Within r2SCAN, the (111) surface of Cu3Ta4O12 (space group C2/m) is found to have a surface energy of 0.61 J/m2.
Within r2SCAN+rVV10, the (0001) surface of Rb7Sc6O12 (space group P-62m) is found to have a surface energy of 0.20 J/m2.
Within PBEsol, the (10-10) hexagonal BaPd surface (space group P6_3/mmc, No. 194) is found to have a surface energy of 0.57 J/m2.
the (10-10) hexagonal Na3NiAg2Sn3 surface (space group P-62m, No. 189) (spin-paired calculation) was studied in r2SCAN, where its surface energy equals 0.60 J/m2.
the (010) orthorhombic YPbGe2 surface (space group Cmcm, No. 63) was studied in LDA, where its surface energy equals 0.28 J/m2.
Within r2SCAN, the (111) orthorhombic Mg2Cu surface (space group Fddd, No. 70) is found to have a surface energy of 1.09 J/m2.
Within r2SCAN, the (001) surface of Ru4Pt2Ga7 (space group I4/mmm) is found to have a surface energy of 1.18 J/m2.
Within r2SCAN, the (010) orthorhombic Sr3Ca3RhPd2 surface (space group Pnma, No. 62) is found to have a surface energy of 0.60 J/m2.
the (010) monoclinic Ta8MoN15 surface (space group C2/m, No. 12) was studied in r2SCAN, where its surface energy equals 1.29 J/m2.
Within r2SCAN, the (010) orthorhombic AlCrTa2O8 surface (space group Cmm2, No. 35) is found to have a surface energy of 1.12 J/m2.
Within r2SCAN, the (210) surface of NiZnAs (space group F-43m) (no spin) is found to have a surface energy of 1.02 J/m2.
the (0001) trigonal PbSnNb2S4 surface (space group P3m1, No. 156) was studied in r2SCAN+rVV10, where its surface energy equals 0.23 J/m2.